Computed values

* BaYZn2Ge2 (space group P6_3/mmc, no. 194): r2SCAN meta-GGA ħω_p (intraband, unscreened) 2.87 eV, smallest principal Drude plasma energy ħω_p 1.59 eV, lowest plasmon energy 0.80 eV, width of the transparent region above the plasmon frequency 0.00 eV, −Re(ε)/Im(ε) at a wavelength of 633 nm 0.01, solar-weighted absorptance of an optically thick sample 53 %
* Gd2Ir3Al9 (space group Cmcm, no. 63), 155Gd Mössbauer spectrum: r2SCAN meta-GGA Gd isomer shift relative to the SmPd3 source 0.54 mm/s, electric quadrupole interaction parameter eQV_zz for gadolinium -1.13 mm/s, Vzz at the Gd nucleus -2.58 ×10²¹ V/m², (Vxx − Vyy)/Vzz at the Gd site 0.58
* CaFe3(CO3)4 (space group R3, no. 146): r2SCAN+U electron effective mass m* 7.60 m_e
* Na3TcO4 (space group P2/c, no. 13): r2SCAN meta-GGA average spin moment per Tc atom including induced moments 2 μ_B